{"compound": "amorphous InGaZnO4", "system": "O atom (bonded to 2 In, 1 Ga and 1 Zn; 1.85 Å from the defect) at interstitial H (charge +1; as a hydroxyl; nearest metals Zn at 2.2 Å, In at 2.6 Å, Ga at 2.7 Å, In at 2.8 Å and Ga at 2.9 Å)", "method": "DFT-r2SCAN", "remark": "such values missed their lab check; a learned potential made the glass", "quadrupole coupling C_Q of ¹⁷O [MHz]": -3.76, "field-gradient asymmetry η": 0.64}
{"compound": "amorphous In-Ga-Zn-O (In:Ga:Zn = 2:1:2)", "system": "O atom (bonded to 1 In, 1 Ga and 2 Zn; 2.76 Å from the defect) at interstitial H (charge -1; as H on metal; nearest metals Zn at 1.6 Å, Zn at 1.7 Å, Ga at 2.8 Å, Zn at 3.3 Å and Ga at 3.3 Å)", "method": "HSE06 on r2SCAN geometries", "remark": "such values missed their lab check; a learned potential made the glass; usually not the lowest form at this charge", "quadrupole coupling C_Q of ¹⁷O [MHz]": 3.27}
{"compound": "amorphous In-Ga-Zn-O (In:Ga:Zn = 1:3:6)", "system": "O atom (bonded to 1 In and 3 Zn; 2.94 Å from the defect) at an O vacancy holding one H (charge -1; as H on metal; the missing O was bonded to 1 Ga and 3 Zn; nearest metals Zn at 1.4 Å, Zn at 1.4 Å, Zn at 1.6 Å, Zn at 3.4 Å and Zn at 3.4 Å)", "method": "HSE06 on r2SCAN geometries", "remark": "such values missed their lab check; a learned potential made the glass; metals trap two of the electrons, and in HSE06 such forms are almost never as stable as charge +1", "quadrupole coupling C_Q of ¹⁷O [MHz]": -1.82}
{"compound": "amorphous In-Ga-Zn oxide (In:Ga:Zn = 3:2:1)", "system": "O atom (bonded to 1 In and 2 Ga at 1.85 to 2.16 Å), defect-free, quenched sample 2", "method": "LAK on r2SCAN geometries", "remark": "such values missed their lab check; a learned potential made the glass", "quadrupole coupling C_Q of ¹⁷O [MHz]": -4.44}